Computed values

- CoFe₅B₂ (112) surface (Pmmn): DFT-r2SCAN surface energy per unit area 2.5 J m⁻²
- Sc₃B₄S (0001) surface (P-6m2): DFT-r2SCAN surface energy per unit area 1.6 J m⁻²